According to hybrid DFT (HSE06), the Hf–vacancy complex (Hf_Y–V_Y) in cubic yttrium(III) oxide (charge -1, spin 1/2, on the Y site with 6 O at a mean 2.28 Å and the Y site with 6 O at a mean 2.28 Å, about C1 symmetry, nucleus: Y with 6 O at 2.23 to 2.32 Å, 2.3 Å from the atom with the most spin) (remark: this charge is never the stable one; the isotropic part lacks core polarization) has an A_iso(⁸⁹Y) of 6.50 MHz and an anisotropic ⁸⁹Y hyperfine parameter b (A∥ = a + 2b) of -0.43 MHz.